Calculated properties

With LAK ΔSCF on r²SCAN geometries, we obtain for an O atom (neighbours Ga at 1.82 Å (which has 4 O), In at 2.11 Å (6 O), In at 2.19 Å (5 O)) in amorphous 3:1:1 indium-gallium-zinc oxide (quenched structure 7, no defects) (remark: not checked against measurements; a learned potential made the glass) an O 1s XPS binding energy shift vs. the mean over O atoms in the defect-free film of 0.63 eV.

Calculations on an O atom (bonded to 1 H at 0.97 Å, 1 Zn at 2.04 Å and 2 In at 2.27 to 2.36 Å; bonded to the added H; 7.0 Å into the amorphous InGaZnO4 from the interface) at an O vacancy with added 2 H (charge +4; 6.3 Å into the amorphous InGaZnO4 from the interface) in a stack of amorphous Al2O3 on amorphous InGaZnO4 with PBEsol ΔSCF on HSE06 geometries (remark: atoms' shifts narrowly missed their lab check; one small model of the interface; includes a wider rearrangement of the stack; an unsure alignment; the passivant doesn't stay bonded at the defect) yield an E$_B$(O 1s, with defect) − E$_B$(O 1s, same atom without defect) of 1.91 eV, an initial-state term of ΔE$_B$(O 1s) relative to the same atom in the defect-free model of 1.29 eV and a final-state (screening) contribution to the O 1s binding energy shift relative to the same atom in the defect-free structure of 0.62 eV.